First-principles data

- monoclinic GaInO3 [#12], substitutional Sn on the Ga site (Sn_{Ga}), 1 in every 6 substituted: GGA-PBE energy of substitution 1.83 eV
- CoSi2TiZr [#119]: revPBE magnetic moment per atom 0.23 μB/atom